Simulation summary

crystal, symmetry, case, functional, remark, top zone-centre optical mode [cm-1]
Ca-Pd-Ag compound CaPdAg4, F-43m, "+1% biaxial strain in the (111) plane, other dimensions held", PBEsol, without LO-TO splitting, 258